With DFT (LDA), we obtain for tetragonal POBr (space group P4/nmm) an electron effective mass of 0.17 m_e.
With r2SCAN+SOC, we obtain for orthorhombic ordered In0.75Al0.25As0.25P0.75 (space group Pmm2) a volume of 25 Å³/atom.
Calculations on orthorhombic Ir2AgZn4 (space group Cmmm) with DFT (PBEsol) yield a density of states within about 0.2 eV of the Fermi level of 0.264 states/eV per atom, a shear modulus (Hill average) of 64.55 GPa, a Young's modulus (Hill average) of 171.2 GPa, a Poisson's ratio (Hill average) of 0.326, a longitudinal speed of sound in a polycrystal of 4.589 km/s and a transverse speed of sound in a polycrystal of 2.333 km/s.
Calculations on cubic ZrIn6 (space group Fm-3m) with DFT (LDA) yield a volume of 24 Å³/atom.
Calculations on tetragonal HfTa2N (space group P4/nmm) with PET-OMat-S (machine-learned potential) yield a volume of 15 Å³/atom.
Calculations on CsH2I (space group Pmmn) (+0.8% biaxial strain in the (001) plane) with DFT (PBEsol) yield an energy relative to the unstrained cell of 0.204 meV/atom and a mean in-plane stress, positive in tension of 0.135 GPa.
Calculations on tetragonal Y3PdCu2 (space group P4/mmm) with DFT (PBEsol) yield a density of states within about 0.2 eV of the Fermi level of 0.744 states/eV per atom, a shear modulus (Hill average) of 35.57 GPa, a Young's modulus (Hill average) of 93.55 GPa, an elastic constant C11 of 126.7 GPa, an elastic constant C12 of 66.71 GPa and an elastic constant C13 of 61.22 GPa.
Calculations on tetragonal ZrNi2Cu (space group I-4m2) with SevenNet-l3i5 (machine-learned potential) yield a volume of 14 Å³/atom.
With r2SCAN+rVV10, we obtain for ZrNb2Pd3Zn6 (space group Imm2) a formation energy of -0.3 eV/atom.
Calculations on LaAuGe2 (space group R-3m) with PET-OMat-S (machine-learned potential) yield a lowest optical phonon at the zone centre (negative if imaginary) of 89.35 cm⁻¹.
Calculations on tetragonal ordered Ga0.5Al0.5N (space group P4/nmm) (strained +1.5% in shear between [110] and [001]) with DFT (PBEsol) yield an energy relative to the unstrained cell of 1.570 meV/atom and a shear stress of 3.784 GPa.
With DFT (PBEsol), we obtain for tetragonal Pt3Ni2Au (space group P4/mmm) (10 GPa) a change in volume of -3.722 %.